crystal  system  method  remark  formation energy at the electrode's Fermi level (against graphite and O2 molecules) [eV]
substitutional C_O in the TiN(001)-electrode/a-HfO2/TiN(001)-electrode stack  2.3 Å from the electrode's outer plane at interface 1, at a site bonded to 2 Hf + 1 Ti, 8.6×10¹³ per cm²  r2SCAN  one site in one model; includes another atom's leaving its site; includes a wider rearrangement of the stack; not checked against measurements  4.68